When CrNiRh₆ (space group P4/mmm, No. 123) is calculated with r2SCAN, the mean spins by Hirshfeld partitioning (Cr) is 2.63 μB. When V₂Rh₃Pt₃ (space group Pmmm, No. 47) is calculated with r2SCAN, the mean spins by Hirshfeld partitioning (V) is 1.16 μB. We ran r2SCAN on Mo5Cr (space group Cmmm) and found that its mean spins by Hirshfeld partitioning (Cr) is 1.15 μB. When TiTaMn2 (space group Fm-3m) is calculated with r2SCAN, the mean spins by Hirshfeld partitioning (Mn) is 0.67 μB. When Y₁₂Co₆Ga (space group Im3̄, No. 204) is calculated with r2SCAN, the mean spins by Hirshfeld partitioning (Co) is 0.88 μB. When Sc₂HfCo (space group Cmcm, No. 63) is calculated with r2SCAN, the mean spins by Hirshfeld partitioning (Co) is 0.50 μB. We ran r2SCAN on CuVO₃ (space group Im3̄, No. 204) and found that its mean spins by Hirshfeld partitioning (V) is 0.64 μB. When Sc2MoCr (space group P4mm) is calculated with r2SCAN, the mean spins by Hirshfeld partitioning (Cr) is 1.50 μB.